First-principles data

* MgYGe (space group I4/mmm, tetragonal): GGA-PBEsol elastic stiffness constant C33 161.1 GPa, elastic stiffness constant C44 45.95 GPa, ν_VRH 0.195, polycrystalline longitudinal sound velocity 5.489 km s⁻¹, isotropic aggregate V_S 3.377 km s⁻¹, Debye temperature derived from elastic moduli 398.1 K
* Pt4Cu3Sn (space group I4/mmm, tetragonal): GGA-PBEsol elastic stiffness constant C33 254.1 GPa, elastic stiffness constant C44 89.47 GPa, ν_VRH 0.357, polycrystalline longitudinal sound velocity 4.392 km s⁻¹, isotropic aggregate V_S 2.071 km s⁻¹, Debye temperature derived from elastic moduli 286.6 K
* La2ScPd4Sb3 (space group P-4m2): HSE elastic stiffness constant C33 131.8 GPa, elastic stiffness constant C44 11.03 GPa, ν_VRH 0.389
* TaAu4 (space group I4/mmm): r²SCAN elastic stiffness constant C33 199.0 GPa, elastic stiffness constant C44 45.88 GPa, ν_VRH 0.394, polycrystalline longitudinal sound velocity 3.451 km s⁻¹, isotropic aggregate V_S 1.443 km s⁻¹, Debye temperature derived from elastic moduli 187.3 K
* ZrCuSn (space group P-6m2, hexagonal): GGA-PBEsol elastic stiffness constant C33 167.3 GPa, elastic stiffness constant C44 76.89 GPa, ν_VRH 0.267, polycrystalline longitudinal sound velocity 5.048 km s⁻¹, isotropic aggregate V_S 2.846 km s⁻¹, Debye temperature derived from elastic moduli 357.4 K
* Ba2AgCuO4 (space group P4/mmm, tetragonal): GGA-PBEsol elastic stiffness constant C33 143.0 GPa, elastic stiffness constant C44 43.87 GPa, ν_VRH 0.279, polycrystalline longitudinal sound velocity 5.070 km s⁻¹, isotropic aggregate V_S 2.807 km s⁻¹, Debye temperature derived from elastic moduli 373.3 K
* In6AlP5Sb2 (space group R3m): GGA-PBEsol elastic stiffness constant C33 113.0 GPa, elastic stiffness constant C44 24.18 GPa, ν_VRH 0.303, empirical-model Hv 4.020 GPa
* Y3Ir2In4 (space group P-6): HSE elastic stiffness constant C33 106.2 GPa, elastic stiffness constant C44 64.35 GPa, ν_VRH 0.315